{"formula": "the aqueous cleavage of the Si-Si bond of SiH(OH)-Si on an edge of a ten-atom cage cut from silicon and capped with H, as on a (100) face (a cluster model of silicon) by water (helped by H3PO4)", "case": "3 further explicit waters, etchant at 1 mol/L, associative path", "xc": "LC-ωPBE-D3(BJ)/SMD//B3LYP-D4", "remark": "this method missed its lab check", "Gibbs energy of activation at 25 °C taken as the largest increase from the reactants or any preceding minimum [kJ mol⁻¹]": 111.8, "per-bond log10 TST rate (rate in s⁻¹) for 1 M etchant at T = 25 °C": -6.8}
{"formula": "Si-Ge bond oxidation in an aqueous medium with ClO⁻ as the oxidant (SiGe represented by a SiH(GeH₃)₂-GeH₃ cluster)", "case": "1 M etchant, +3 explicit H2O, multi-step oxidation", "xc": "r2SCAN-D4/SMD//B3LYP-D4", "remark": "this method missed its lab check; only the oxidant's O transfer was searched, and its Cl transfer may be much faster; ωB97M-V's barriers for Ge and SiGe are far above those from measured etch rates", "Gibbs energy of activation at 25 °C taken as the largest increase from the reactants or any preceding minimum [kJ mol⁻¹]": 45.5, "per-bond log10 TST rate (rate in s⁻¹) for 1 M etchant at T = 25 °C": 4.8}